[HSE06 with spin–orbit coupling] Ge3AsP2 in C2/m, hole transport: S at carrier concentration 1e+18 cm⁻³ and T = 300 K = 456 μV/K, S at carrier concentration 1e+19 cm⁻³ and T = 300 K = 262 μV/K, S at carrier concentration 1e+20 cm⁻³ and T = 300 K = 98 μV/K, S at carrier concentration 1e+21 cm⁻³ and T = 300 K = 14 μV/K
[r2SCAN] Ce4N2Se3 in C2/c, calculated at 600 K: frequency below which phonons contribute 50% of κL = 42 cm⁻¹, frequency below which phonons contribute 90% of κL = 119 cm⁻¹